Task: estimate the DFT-HSE06 result for triclinic Na2InSbIBr5 (P1).
Answer: calculated band gap 2.32 eV

Q: What does PET-OMat-S (machine-learned potential) give for tetragonal Y3Ru2Zn (P4/mmm)?
A: The volume is 20.9 Å³ per atom.

Q: What does DFT (LDA) give for orthorhombic GaAl5P3As3 (Pmm2)?
A: The hole mass (harmonic mean over directions) is 0.335 m_e.

Task: estimate the DFT-PBEsol result for orthorhombic SnPb3Se2Te2 (Fmm2) (remark: without LO-TO splitting).
Answer: highest zone-center phonon 114 cm⁻¹

Task: estimate the DFT-PBEsol result for orthorhombic ordered MgS0.6Te0.4 (Imm2).
Answer: formation energy -1.15 eV per atom

Q: What does PET-MAD-S 1.6 (machine-learned potential) give for trigonal CSi3 (P3m1)?
A: The formation energy is 0.28 eV per atom.

Q: What does DFT-PBEsol give for monoclinic Hg3TeS2 (C2) (remark: without LO-TO splitting)?
A: The highest zone-center phonon is 322 cm⁻¹.

Q: What does DFT-r2SCAN give for Fe6InPb5 (Imm2)?
A: The density is 10.18 g/cm³, the mean distance to the nearest neighbour is 2.732 Å, the lattice constant a is 5.463 Å, the lattice constant b is 9.395 Å, the lattice constant c is 9.444 Å and the mean distance from In to its 6 nearest neighbours is 2.807 Å.